Task: estimate the DFT (LDA) result for hexagonal TaSi2 (11-20) (film 7.9 angstroms in thickness).
Answer: E_vac − EF 4.33 eV
In experiments on TaSi2 (P6222), the work function is 4.71 eV (298 K).

Task: estimate the PET-OMat-S (machine-learned potential) result for the point defect H_i[0] in orthorhombic Zn2CuPd6 (space group No. 69) (27-atom supercell, referenced to the pure elements).
Answer: formation energy E_f -0.08 eV

Task: estimate the DFT-r2SCAN result for a neutral Al-on-Pt antisite in Ba2Pt6AlP (space group R-3m) (30-atom cell, from the pure elements).
Answer: formation energy E_f 0.45 eV

Task: estimate the DFT (LDA) result for a (100) film of RhAs (about 11 Å thick, with Zr for the outermost As).
Answer: E_vac − EF 3.21 eV

Task: estimate the DFT-r2SCAN result for the point defect Pb_Ga in tetragonal GaPdCoTi (space group No. 119) (site fraction 1/8).
Answer: lattice parameter a 3.925 Å, cell parameter along the c axis 7.127 Å, mean distance between the dopant and its 12 nearest neighbours 2.780 Å and change in average atomic volume 2.251 %

Task: estimate the DFT-r2SCAN result for the point defect Al_Mn in tetragonal Mn2K2RbF7 (space group No. 139) (site fraction 1/4) (remark: not the ground state).
Answer: lattice parameter a 4.209 Å, cell parameter along the c axis 21.37 Å, mean distance between the dopant and its 6 nearest neighbours 1.824 Å and change in average atomic volume -0.857 %

Q: What does BEEF-vdW give for the point defect Rh_Co in tetragonal AlInCo2Ir2Hf2 (space group No. 115) (site fraction 1/8) (remark: doubtful: it includes the strain energy of another functional's geometry)?
A: The substitution energy is -0.90 eV.

Q: What does vdW-DF3-opt1 give for a neutral Sr vacancy in Sr2Ir3Rh (space group R-3m) (24-atom cell, from the pure elements) (remark: doubtful: it includes the strain energy of another functional's geometry)?
A: The formation energy E_f is 3.62 eV.